First-principles data

Compound, Case, Theory, Remark, Result
Al(C5H5)(N(CH3)2)2* decomposition to Al(N(CH3)2)2* and C5H5* on the Al/Ir-terminated IrAl(110) slab, -, rev-vdW-DF2, "this method missed its lab check; the barrier may be too low, as DFT didn't follow the whole path", "activation energy (Ea) relative to the adsorbed reactant state 0.51 eV; Ea,app (from the gas-phase reactant) -3.11 eV"
fluorine-terminated silicon (110) with one Si-F bond per top-layer atom, "etch step (*Si)(*SiF)2SiF + HF(g) → (*Si)(*SiF)SiF2 + *SiHF (HF breaking the Si-Si chain bond), 1.25 nm² cell", transition-state theory on rev-vdW-DF2//r²SCAN+rVV10, r2SCAN+rVV10 missed its lab check on barriers, log10 of the reaction rate per free site in s⁻¹ from the gas phase at 1 Torr and 25 °C -23.3; log10 of the reaction rate per free site in s⁻¹ from the gas phase at 1 Torr and 250 °C -12.0; log10 of the reaction rate per free site in s⁻¹ from the gas phase at 1 Torr and 600 °C -5.9; log10 of the elementary-step rate constant in s⁻¹ from the adsorbed state at T = 25 °C -17.4; log10 of the elementary-step rate constant in s⁻¹ from the adsorbed state at T = 250 °C -5.0